Compound; Symmetry; Case; Method; Isomer shift against NpAl2 (Np) [mm/s]
Rb2MgNpS4; P2/m; 237Np Mössbauer spectrum; r²SCAN+rVV10; -4
CdNpVO6; No. 15; neptunium-237 Mössbauer spectra; r²SCAN; -20
Sr2AcNpN4; No. 10; neptunium-237 Mössbauer spectra; r²SCAN; -25
Cs2UNp2S6; No. 12; neptunium-237 Mössbauer spectra; r²SCAN+rVV10; 19
La2NpS5; No. 62; neptunium-237 Mössbauer spectra; r²SCAN; -2
CaFe2NpO6; P1; 237Np Mössbauer spectrum; r²SCAN; -54
Rb4Np3SbTe8; No. 166; neptunium-237 Mössbauer spectra; r²SCAN+rVV10; 24
Sr2NpHfO6; C2/m; 237Np Mössbauer spectrum; r²SCAN; -11
Li3Ce2NpS6; No. 12; neptunium-237 Mössbauer spectra; r²SCAN; 20
Cs3NpO2Cl4; C2/c; 237Np Mössbauer spectrum; r²SCAN; -20
Cs3RbNp2Se6; No. 12; neptunium-237 Mössbauer spectra; r²SCAN+rVV10; 1
Cs3Ac2NpSe6; No. 12; neptunium-237 Mössbauer spectra; r²SCAN+rVV10; 25
Ba2NiNpS5; No. 36; neptunium-237 Mössbauer spectra; r²SCAN+rVV10; -2
KBa4Np3O12; No. 148; neptunium-237 Mössbauer spectra; r²SCAN; -36
LiLaNp2O8; No. 65; neptunium-237 Mössbauer spectra; r²SCAN; -55
K2NpIr3O12; No. 166; neptunium-237 Mössbauer spectra; r²SCAN; -59